Ba₂ZnGe [Fm-3m] by SevenNet-0 (machine-learned potential) => lowest ω_opt(Γ) (< 0 if imaginary) 36.93 cm⁻¹
Sn₃S₃Se₂Te [P3m1] by vdW-DF3-opt2 => mean atomic volume 25.3 Å^3/atom